r2SCAN+rVV10 run on parallel MoSi₂N₄ bilayer with the top layer sliding from AbBcBbA BcCaCcB to AbBcBbA CaAbAaC stacking, P = 2 GPa along the layer normal, ABC notation starting at the bottom, uppercase for anion sites (remark: this method missed its lab check) finished: Frenkel–Kontorova width of a shear-type domain wall = 5.78 nm
r2SCAN+rVV10 run on bilayer GaS (parallel, AbbA BccB → AbbA CaaC sliding), P = 4 GPa along the layer normal, ABC notation starting at the bottom, uppercase for anion sites (remark: this method missed its lab check) finished: Frenkel–Kontorova width of a shear-type domain wall = 2.56 nm
optB86b-vdW run on a parallel bilayer of GaSe-type AlS sliding from AbbA BccB to AbbA CaaC stacking, sites lettered from the bottom, anions in capitals (remark: the same calculation in r2SCAN+rVV10 missed its lab check) finished: Frenkel–Kontorova width of a shear-type domain wall = 4.44 nm
r2SCAN+rVV10 run on an antiparallel bilayer of MgCl2 sliding from AbC AcB to AbC BaC stacking, sites lettered from the bottom, anions in capitals (remark: this method missed its lab check) finished: Frenkel–Kontorova width of a shear-type domain wall = 3.70 nm